Simulation summary

crystal; space group; functional; B_0 [GPa]
Y3Co2Pt; P4/mmm, No. 123; DFT-r2SCAN; 90